Calculated properties

Crystal & Symmetry & Case & Theory & Remark & Result & experimental value \\
\hline
elementary step SiFI* → SiI* + F* at the Co/Si-terminated (100) surface of CoSi & - & - & rev-vdW-DF2 & this method missed its lab check & activation energy from the adsorbed reactant 0.72 eV & - \\
adsorbate-free Rh(111) & - & O atom (in CO; bonded to C) of the adsorbed product of the step Ru(dmbd)(CO)3 → Ru(dmbd)(CO)2* + CO* (dmbd = 2,3-dimethylbutadiene), coverage 1.01 per nm² & r²SCAN+rVV10 & the product may have lower forms & bonded O–C distance 1.19 angstrom; vertical position with respect to the top non-H surface atom prior to adsorption 2.6 angstrom & - \\
gaseous AcOEt & - & name: ethyl acetate & CCSD(T)//ωB97X-D3(BJ) & - & vertical IP 10.44 eV; IE_ad 10.05 eV & - \\
Ta3Ru5B2 & P4/mbm & r2SCAN structure & r²SCAN + Boltzmann transport with a constant relaxation time & this method missed its lab check on Hall coefficients for a constant mean free path; so anisotropic that a polycrystal's value can lie far from the mean & normal Hall coefficient at 295 K (low field along a, negative for n-type conduction) -8.53 ×10⁻¹⁰ m³/C; ordinary weak-field Hall coefficient at 295 K with the field along the c axis (negative for electron-like carriers) 25.8 ×10⁻¹⁰ m³/C; orientation-averaged normal Hall coefficient at 295 K (low field, negative for n-type conduction) 2.92 ×10⁻¹⁰ m³/C & - \\
an isolated pair of neutral Ne and Hf atoms & - & lowest electronic state found, relative to the separate atoms & scalar-relativistic CCSD(T) & not checked against measurements; lacks spin-orbit coupling, which matters here & E$_{int}$ at R = 1.6 Å 5.813 eV; E$_{int}$ at R = 1.8 Å 2.705 eV; E$_{int}$ at R = 2 Å 1.344 eV; E$_{int}$ at R = 2.2 Å 0.762 eV; E$_{int}$ at R = 2.4 Å 0.478 eV; E$_{int}$ at R = 2.6 Å 0.311 eV & - \\
bare NiO(100) & - & etch step *Ni + *OH + HCl(g) → *Ni-Cl + H2O(g) (HCl turning OH into H2O; once the site has reacted with 1 HCl), 1.38 nm² cell & r²SCAN+rVV10 & not checked against measurements; no Hubbard U & pre-reaction adsorption energy, negative for a bound state -0.63 eV; E$_{rxn}$, isolated reactants to isolated products 0.01 eV; reaction energy with products still adsorbed, relative to the separated reactants -0.03 eV; E$_{des}$ of the gaseous product 0.04 eV & - \\
amorphous mixed oxide of indium, gallium and zinc in the atomic proportions 2:1:1 & - & O atom (bonded to 3 In; to 3 In and 1 Zn without the defect; 3.32 Å from the defect) at an O vacancy holding one H (charge -1; as H on metal; the missing O was bonded to 3 In and 1 Zn; nearest metals Zn at 1.8 Å, In at 2.2 Å, In at 2.7 Å, In at 2.8 Å and In at 3.4 Å) & r²SCAN & not checked against measurements; a learned potential made the glass; it may ionize in a larger cell; metals trap two of the electrons, and in HSE06 such forms are almost never as stable as charge +1; without the cell's charged background, about 0.2 eV higher per unit of positive charge; with the core hole its sign may differ & initial-state contribution to the O 1s binding energy shift from the average over O atoms in the defect-free film -0.30 eV; initial-state O 1s core-level binding energy shift relative to the same atom in the defect-free structure -0.41 eV & - \\
Si-terminated PtSi(011) bearing a SiH$_{3}$ adlayer (axes b < a < c) & - & 1.58 nm² cell & rev-vdW-DF2 & - & work function at a coverage of 0.6 per nm² 4.97 eV; mean Bader charge per adsorbate at 0.6 per nm² 0.17 e; work function at a coverage of 2.5 per nm² 4.81 eV; mean Bader charge per adsorbate at 2.5 per nm² 0.14 e; work function at a coverage of 3.8 per nm² 4.75 eV; mean Bader charge per adsorbate at 3.8 per nm² 0.12 e & - \\
ZrAl$_{3}$ & No. 139 & (001) surface, outer planes as cut: Al2/Zr/Al/Al2 at depths of 0.0/2.1/2.2/4.3 Å, axes: 4.0 × 4.0 × 17.3 Å & RPBE//rev-vdW-DF2 & not checked against measurements & work function 4.18 eV & ZrAl3 (phase not stated): work function = 3.31 eV (1400 K, approximate) \\
bilayer of a-Al$_{2}$O$_{3}$ on top of a-SiO$_{2}$ & - & Si atom (bonded to 3 O at 1.61 to 1.67 Å and 1 Si at 2.31 Å; 1.4 Å from the defect's centre; 0.8 Å into the amorphous SiO2 from the interface) at an O vacancy (charge 0; 1.7 Å into the amorphous SiO2 from the interface) in a stack & HSE06 & one small model of the interface & IAO atomic charge of silicon in the electronic ground state 1.41 e & - \\
the gas-phase dissociative electron attachment e⁻ + Rh(iPr-amd)(CO)2 → Rh(iPr-amd)(CO)⁻ + CO & - & iPr-amd: N,N'-diisopropylacetamidinato & PBE0-D3(BJ)//ωB97X-D3(BJ) & not checked against measurements & thermochemical threshold at 0 K 1.14 eV & - \\
NiAl(110) + 4.3 F/nm² (adsorbed on the bare surface) & - & 0.92 nm² cell & r²SCAN+rVV10 & a rebuilt layer, which a real surface needn't reach & ⟨q$_{Bader}$⟩ before modification, lifted surface Al bonded to 3 added F 1.51 e; average Bader atomic charge after the modification, for lifted surface Al bonded to 3 of the added F 2.37 e; mean intact Al–Ni back-bond length prior to modification for a raised surface Al atom that binds 3 added F 2.482 angstrom; d$_{avg}$ of uncleaved aluminum–nickel back bonds once the surface is modified (lifted surface Al carrying 3 added F) 2.486 angstrom & - \\